PbPt5Si [P4/mmm], V_Pt^{0} defect (11-fold site), 28-atom cell | DFT-r2SCAN | density of states within about 0.4 eV of the Fermi level: 0.226 states/eV per atom
Pt5Fe2Ge [Pbam], Si_Ge defect, 1 in 4 | DFT-r2SCAN | density of states within about 0.4 eV of the Fermi level: 0.720 states/eV per atom | net spin moment of the cell: 0.000 μB | largest spin moment on one atom: 3.350 μB
InPd7Sb2As2 [C2/m], Sb_i^{0} defect, 48-atom cell | DFT-PBEsol | density of states within about 0.4 eV of the Fermi level: 0.343 states/eV per atom
Cu4MnSe4 [I-42m] | r2SCAN+rVV10 | density of states within about 0.4 eV of the Fermi level: 0.476 states/eV per atom | spin polarisation near the Fermi level: 41.96 % | largest spin moment on one atom: 3.877 μB